Simulation summary

1. Tl2VF4 (I4/mmm, no. 139): r2SCAN+U conduction-band effective mass 0.53 m₀
2. BaAg2CuF6 (P21/c): r²SCAN conduction-band effective mass 10.00 m₀
3. Sr3AlN3 (P63/m, no. 176): r²SCAN conduction-band effective mass 0.25 m₀
4. Sr2PbI6 (C2/m, no. 12): r2SCAN+rVV10 conduction-band effective mass 0.73 m₀
5. RbCeAuS3 (Cmcm, no. 63): r2SCAN+rVV10 conduction-band effective mass 39.00 m₀
6. Co2(SO4)3 (R-3c, no. 167): r2SCAN+U conduction-band effective mass 9.40 m₀
7. Sc2Se3 (C2/c, no. 15): r²SCAN conduction-band effective mass 0.43 m₀
8. SrMnSn (P4/nmm, no. 129): r²SCAN conduction-band effective mass 0.35 m₀
9. K3SbTe4 (I-43m, no. 217): r2SCAN+rVV10 conduction-band effective mass 0.43 m₀
10. La2GeS5 (P21/c): r²SCAN conduction-band effective mass 2.10 m₀
11. AcB3O6 (Ibam, no. 72): r²SCAN conduction-band effective mass 0.58 m₀
12. Rb2CaGeBr6 (Fm-3m, no. 225): r2SCAN+rVV10 conduction-band effective mass 0.49 m₀